DFT results

crystal	case	method	remark	result
fluorine adatom on chlorine-terminated silicon (100)-(2×1) with one chlorine atom on each dimer atom	0.85 adsorbates per nm²	HSE06-D3//r2SCAN+rVV10	not checked against measurements; a bond of the surface opens	adsorption energy (negative if bound) -3.57 eV; adsorption energy (against half a free F2 molecule) -2.80 eV
SiMe3Cl adsorbed on β-Si3N4(0001) with 6.0 F and 6.0 NH per nm²	coverage 0.67 per nm², intact	RPA+rSE@PBEsol//r2SCAN+rVV10	not checked against measurements	adsorption energy (negative if bound) -0.42 eV
pyridine adsorbed on amorphous SiO2 with 4.1 OH per nm²	associative (non-dissociative) adsorption at 0.69 nm⁻²	r2SCAN+rVV10	this method missed its lab check; one small patch, and a learned potential made the glass; the surface is metastable, as it has a lower form	adsorption energy (negative if bound) -1.17 eV
Cl₂ on hydroxylated monoclinic ZrO₂(-111) with 4.5 bridging OH per nm²	associative (non-dissociative) adsorption at 0.75 nm⁻²	rev-vdW-DF2//r2SCAN+rVV10	not checked against measurements; at best metastable, as a reacted form is lower in r2SCAN+rVV10; a bond of the surface opens	adsorption energy (negative if bound) -0.83 eV
NF₃ adsorbed at the bare (10-10) facet of AlN	associative (non-dissociative) adsorption at 1.08 nm⁻²	r2SCAN+rVV10	not checked against measurements; at best metastable, as a reacted form is lower in r2SCAN+rVV10	adsorption energy (negative if bound) -0.54 eV
hexafluoroacetylacetone (enol) adsorbed on bare Cu(111)	coverage 1.14 per nm², intact	vdW-DF2	the same calculation in r2SCAN+rVV10 missed its lab check	adsorption energy (negative if bound) 0.28 eV
iPr-dad adsorbed on Al/Co-terminated CoAl(110)	iPr-dad: 1,4-diisopropyl-1,4-diazabutadiene	r2SCAN+rVV10//rev-vdW-DF2	the same calculation in rev-vdW-DF2 missed its lab check; the slab's lower magnetic state isn't used	adsorption energy (negative if bound) -3.58 eV; formation energy (against CH4(g), NH3(g) and H2(g)) 5.82 eV
Mo(CO)₆ precursor or reactant on an unpassivated α-MoO₃(010) surface	associative (non-dissociative) adsorption at 0.77 nm⁻²	HSE06-D3//r2SCAN+rVV10	not checked against measurements	adsorption energy (negative if bound) -0.48 eV
AlMe3 adsorbed on 4H-SiC(000-1), with one H on each top C atom	coverage 1.02 per nm², intact	CCSD(T)-corrected RPA+rSE//r2SCAN+rVV10	not checked against measurements; the cluster correction is less sure than usual; counts from the monomer, though the vapour can be largely dimers	adsorption energy (negative if bound) -0.38 eV
adsorbed CH₃CHCH₂ on Ir(111)	-	optB88-vdW//rev-vdW-DF2	the same calculation in rev-vdW-DF2 missed its lab check	adsorption energy (negative if bound) -1.34 eV; formation energy (against CH4(g) and H2(g)) 1.46 eV
H2O2 adsorbed on bare α-Al2O3(0001)	coverage 0.73 per nm², intact	rev-vdW-DF2//r2SCAN+rVV10	-	adsorption energy (negative if bound) -1.44 eV
OH adsorbed on bare RuAl(110)	coverage 1.00 per nm², intact	rev-vdW-DF2	the same calculation in r2SCAN+rVV10 missed its lab check	adsorption energy (negative if bound) -3.83 eV
POF3 adsorbed on Mo(110)	-	optB88-vdW//rev-vdW-DF2	the same calculation in rev-vdW-DF2 missed its lab check	adsorption energy (negative if bound) -1.79 eV; formation energy (against H2O(g), PH3(g), HF(g) and H2(g)) -3.70 eV
InCl₃ adsorbate on a hydroxylated monoclinic HfO₂(-111) surface with terminal and bridging OH coverages of 2.3 and 2.3 per nm², respectively	associative (non-dissociative) adsorption at 0.76 nm⁻²	r2SCAN+rVV10	not checked against measurements; counts from the monomer, though the vapour can be largely dimers	adsorption energy (negative if bound) -2.93 eV
1,3-dimethylimidazol-2-ylidene adsorbed on TiN(111), with a full layer of O in the places of the next N, and H on one O in three	associative (non-dissociative) adsorption at 1.08 nm⁻²	vdW-DF2	not checked against measurements; the search probably missed a loosely bound state; an idealized termination; at best metastable, as a reacted form is lower in r2SCAN+rVV10; a bond of the surface opens	adsorption energy (negative if bound) 1.40 eV
atomic Cl adsorbed on Ni/Si-terminated NiSi(111) precovered with 6.9 Cl per nm²	lateral cell area: 1.16 nm²	optB88-vdW//rev-vdW-DF2	the same calculation in rev-vdW-DF2 missed its lab check on clean surfaces; the layer rearranges into a higher form than its reference, and a lower one may exist	adsorption energy (negative if bound) -2.98 eV; change in adsorption energy from the clean surface (positive if weaker) 0.84 eV
HBr adsorbed on single-layer MoS₂ without a substrate	associative (non-dissociative) adsorption at 0.72 nm⁻²	HSE06-D3//r2SCAN+rVV10	not checked against measurements	adsorption energy (negative if bound) -0.28 eV
adsorbed SiCl₂F₂ on Si-terminated Mo₅Si₃(110)	-	RPBE//rev-vdW-DF2	the same calculation in rev-vdW-DF2 missed its lab check	adsorption energy (negative if bound) 0.18 eV; formation energy (against HF(g), SiH4(g), HCl(g) and H2(g)) -3.51 eV
adsorbed N₂H₄ on Ru(10-11)	-	r2SCAN+rVV10//rev-vdW-DF2	the same calculation in rev-vdW-DF2 missed its lab check	adsorption energy (negative if bound) -2.01 eV; formation energy (against NH3(g) and H2(g)) 0.04 eV
MoO₂Cl₂ on clean Ge(100)-p(2×2) with buckled dimers	associative (non-dissociative) adsorption at 0.78 nm⁻²	rev-vdW-DF2//r2SCAN+rVV10	the same calculation in r2SCAN+rVV10 missed its lab check	adsorption energy (negative if bound) -1.22 eV
AlI/NiAl(110) with mixed Al/Ni termination	-	r2SCAN+rVV10//rev-vdW-DF2	the same calculation in rev-vdW-DF2 missed its lab check	adsorption energy (negative if bound) -2.95 eV; formation energy (against Al(s), HI(g) and H2(g)) -2.10 eV
O₂ on Rh(111) at an initial Cp coverage of 1.3 nm⁻²	lateral cell area: 1.57 nm²	rev-vdW-DF2	this method missed its lab check on clean surfaces	adsorption energy (negative if bound) -1.83 eV
SiCl₄ on GaN(0001) with Cl:top-Ga = 3:4	associative (non-dissociative) adsorption at 0.95 nm⁻²	ωB97M-V//r2SCAN+rVV10	not checked against measurements; the slab has an unscreened polarization field; a bond of the surface opens	adsorption energy (negative if bound) -0.41 eV
adsorption of H₂S on fluorinated wurtzite ZnO(0001) carrying 5.6 bridging F per square nanometre	associative (non-dissociative) adsorption at 0.92 nm⁻²	HSE06-D3//r2SCAN+rVV10	not checked against measurements; the slab has an unscreened polarization field; at best metastable, as a reacted form is lower in r2SCAN+rVV10	adsorption energy (negative if bound) -0.81 eV